Calculations on Cd2SnGeP4 (I-4) with r2SCANh yield an average volume per atom of 24 Å^3/atom.